Simulation summary

vdW-DF2 predicts that a (11-20)-oriented film of CuKCl2 (roughly 10 angstroms thick, using the ordered phase's crystallographic axes, outermost potassium atoms replaced by sodium) has an ionization energy of 6.10 eV.

r²SCAN+rVV10 predicts that a (110) slab of SnFeMnTa in F-43m (12.9 Å slab) has a largest spin moment on one atom of 3.743 μB.

LDA predicts that Al5AsP3Sb in Cm (remark: doubtful: it includes the strain energy of another functional's geometry) has an energy of mixing from Al5As4Sb and Al5P4Sb in the Imm2 structure of 1.998 meV/atom.

HSE06 predicts that NbTaSnO6 in Cm has a formation energy of -2.45 eV/atom.